First-principles data

| Crystal | Symmetry | Theory | Cell volume per atom [Å³/atom] |
|---|---|---|---|
| Rb₂AgInF₆ | Fm3̄m | B1WC | 17.6 |